Computed values

RPBE//rev-vdW-DF2 run on adsorbed HCOOH splitting into adsorbed HCO and OH on Ir(111) predosed with 1.9 (Cp) per nm², 1.61 nm² cell (remark: the layer has a lower arrangement that the search missed) finished: reverse activation barrier from the separately adsorbed products = 0.32 eV
optB88-vdW//rev-vdW-DF2 run on SiH₂I₂(ad) → SiHI₂(ad) + H(ad) on Ni/Si-terminated NiSi(111) precovered with CO at 8.6 × 10¹⁴ cm⁻², 1.16 nm² cell (remark: the same calculation in rev-vdW-DF2 missed its lab check on clean surfaces' barriers; the surface itself rearranges; the layer rearranges into a higher form than its reference, and a lower one may exist; the barrier may be too low, as DFT didn't follow the whole path) finished: reverse activation barrier from the separately adsorbed products = 1.64 eV, transition-state energy referenced to the vapor-phase reactant = 1.42 eV
r²SCAN+rVV10//rev-vdW-DF2 run on dissociation of adsorbed CH₃CH₂OH into adsorbed CH₃CHOH and H on Cl-precovered Mo(110) (8.9 Cl atoms per nm²), 1.12 nm² cell (remark: the same calculation in rev-vdW-DF2 missed its lab check on clean surfaces' barriers; the layer rearranges into a higher form than its reference, and a lower one may exist; an adsorbed state may be short-lived; only an estimate, as no saddle converged) finished: reverse activation barrier from the separately adsorbed products = 0.33 eV
optB88-vdW//rev-vdW-DF2 run on splitting of surface-bound SiH₂I₂ into adsorbed SiH₂I and one iodine adatom on the silicon-terminated (110) face of Mo₃Si precovered with 8.9 chlorine atoms per square nanometer, 1.35 nm² cell (remark: the same calculation in rev-vdW-DF2 missed its lab check on clean surfaces' barriers; the layer rearranges into a higher form than its reference, and a lower one may exist) finished: reverse activation barrier from the separately adsorbed products = 1.47 eV, transition-state energy referenced to the vapor-phase reactant = 2.68 eV
rev-vdW-DF2 run on reaction H2* → 2 H* on Si-terminated IrSi(011) (axes b < a < c) precovered with 15.3 Si per nm², 1.57 nm² cell (remark: this method missed its lab check on clean surfaces' barriers; the surface itself rearranges; the layer is metastable) finished: reverse activation barrier from the separately adsorbed products = 2.14 eV
optB88-vdW//rev-vdW-DF2 run on surface reaction SiF₄(ad) → SiF₃(ad) + F(ad) on the Si termination of tetragonal WSi₂(112) in the presence of preadsorbed Si (14.5 atoms per nm²), 1.24 nm² cell (remark: the same calculation in rev-vdW-DF2 missed its lab check on clean surfaces' barriers; the surface itself rearranges; an adsorbed state may be short-lived; the barrier may be far too high, as the path may not begin at the reactant's lowest pose; the search may have missed a lower arrangement of the layer; DFT didn't follow the whole path) finished: reverse activation barrier from the separately adsorbed products = 1.84 eV
r²SCAN+rVV10//rev-vdW-DF2 run on the reaction Si2H6* → 2 SiH3* on Co/Si-terminated CoSi(100) precovered with 1.9 (EtCp) per nm², 1.56 nm² cell (remark: the same calculation in rev-vdW-DF2 missed its lab check on clean surfaces' barriers; the barrier may be too high, as the path starts above the reactants' lowest state; a lower path, on which other bonds change too, may exist; the slab's lower magnetic state isn't used) finished: reverse activation barrier from the separately adsorbed products = 1.85 eV, transition-state energy referenced to the vapor-phase reactant = -1.31 eV
r²SCAN+rVV10//rev-vdW-DF2 run on the reaction CH3CH2I* → CH2CH2I* + H* on Ru(0001) precovered with 2.9 CH2CHCH2 per nm², 1.02 nm² cell (remark: the same calculation in rev-vdW-DF2 missed its lab check on clean surfaces' barriers; an adsorbed state may be short-lived) finished: reverse activation barrier from the separately adsorbed products = 0.75 eV